one antimony atom incorporated substitutionally on the titanium sublattice 1.0 Å beneath the C49-TiSi<sub>2</sub>(021) surface terminated by silicon (axes a < c < b, Sb relaxes off the site) was studied in RPBE on rescaled rev-vdW-DF2 geometries (remark: the same calculation in rev-vdW-DF2 missed its lab check on pure metals; the real surface would probably be partly covered by its own adatoms; metastable, as the impurity lies lower away from the site), where its formation energy of substitutional Sb at the Ti site relative to SbH<sub>3</sub>(g) − 3/2 H<sub>2</sub>(g) and Ti(s) equals 1.23 eV.

Sb substituting for one Si atom in the top layer of Si/Ti-terminated TiSi(210) (axes b < c < a) was studied in RPBE on rescaled rev-vdW-DF2 geometries (remark: the same calculation in rev-vdW-DF2 missed its lab check on pure metals), where its formation energy of substitutional Sb at the Si site relative to SbH<sub>3</sub>(g) − 3/2 H<sub>2</sub>(g) and Si(s) equals -1.41 eV and its segregation energy relative to the equivalent site 5.0 Å below the surface (negative if this site is favored) equals -2.33 eV.

Within r2SCAN+rVV10 on rescaled rev-vdW-DF2 geometries, Rh incorporated at one Si lattice site in the surface plane of NiSi(111) with mixed Ni–Si termination (axes b < a < c, Rh relaxes off the site) (remark: the same calculation in rev-vdW-DF2 missed its lab check on pure metals; a host atom moved far off its site) is found to have an E<sub>f</sub>(Rh_Si) with respect to solid Rh and Si of 0.80 eV and a segregation energy relative to the equivalent site 4.9 Å below the surface (negative if this site is favored) of -0.98 eV.

Within RPBE on rescaled rev-vdW-DF2 geometries, Zr in place of one Mo atom in the top plane of the stepped Mo(321) surface (remark: the same calculation in rev-vdW-DF2 missed its lab check on pure metals) is found to have an E<sub>f</sub>(Zr_Mo) with respect to solid Zr and Mo of -0.98 eV and a segregation energy relative to the equivalent site 4.0 Å below the surface (negative if this site is favored) of -0.83 eV.